DFT results

| Crystal | System | Method | Remark | Vacuum level shift ΔE_vac on coating, excluding band bending [eV] |
|---|---|---|---|---|
| pristine AlN(10-10) | ordered monolayer of the amine C6H7N (R-NH2 → RNH2*, R = phenyl), surface density 4.32 molecules per nm², 2 in each cell | rev-vdW-DF2 | this kind of calculation missed its lab check; such changes were mostly too negative; protons moved, so the layer isn't quite the equation's product | -0.47 |